Calculated properties

According to r2SCAN, BaCa₄Co₂N₄ (P4/ncc) has a maximum phonon frequency of 753 1/cm, a highest Γ-point LO phonon wavenumber of 753 1/cm, an average phonon frequency of 269 1/cm, a Debye temp. (from avg. phonon frequency) of 516 K, a max. phononic bandgap width of 254 1/cm and a zero-point energy (ZPE) of 50.0 meV atom⁻¹.
Measurements on MoO3 (Pnma) find a Debye temperature of 340 K (calorimetric, specific heat). At the r2SCAN level, MoO₃ (P6₃) shows a maximum phonon frequency of 986 1/cm, an average phonon frequency of 413 1/cm, a Debye temp. (from avg. phonon frequency) of 791 K, a max. phononic bandgap width of 233 1/cm, a zero-point energy (ZPE) of 76.7 meV atom⁻¹ and a constant-volume specific heat capacity at 298 K of 0.497 J/(g K).
At the r2SCAN+rVV10 level, MgMnGa₄Se₈ (C2) shows a maximum phonon frequency of 308 1/cm, a highest Γ-point LO phonon wavenumber of 308 1/cm, an average phonon frequency of 166 1/cm, a Debye temp. (from avg. phonon frequency) of 318 K, a max. phononic bandgap width of 14 1/cm and a zero-point energy (ZPE) of 30.8 meV atom⁻¹.
At the r2SCAN+U level, Mn2(PO4)Cl (Pna21) shows a maximum phonon frequency of 1101 1/cm, a highest Γ-point LO phonon wavenumber of 1098 1/cm, an average phonon frequency of 393 1/cm, a Debye temp. (from avg. phonon frequency) of 753 K, a max. phononic bandgap width of 313 1/cm and a zero-point energy (ZPE) of 73.0 meV atom⁻¹.
According to r2SCAN, Ba3Al2Ge2 (Immm) has a maximum phonon frequency of 360 1/cm, an average phonon frequency of 131 1/cm, a Debye temp. (from avg. phonon frequency) of 251 K, a max. phononic bandgap width of 60 1/cm, a zero-point energy (ZPE) of 24.3 meV atom⁻¹ and a constant-volume specific heat capacity at 298 K of 0.273 J/(g K).
At the r2SCAN level, La₄Si₂O₇S₃ (I4₁/amd) shows a maximum phonon frequency of 1020 1/cm, a highest Γ-point LO phonon wavenumber of 1020 1/cm, an average phonon frequency of 348 1/cm, a Debye temp. (from avg. phonon frequency) of 667 K, a max. phononic bandgap width of 153 1/cm and a zero-point energy (ZPE) of 64.7 meV atom⁻¹.
At the r2SCAN level, AgGaGeS₄ (I4̄) shows a maximum phonon frequency of 411 1/cm, a highest Γ-point LO phonon wavenumber of 411 1/cm, an average phonon frequency of 213 1/cm, a Debye temp. (from avg. phonon frequency) of 408 K, a max. phononic bandgap width of 69 1/cm and a zero-point energy (ZPE) of 39.6 meV atom⁻¹.
At the r2SCAN level, CaBiTiO5 (P21/c) (remark: has imaginary modes; may be too low, without LO-TO splitting) shows a maximum phonon frequency of 746 1/cm.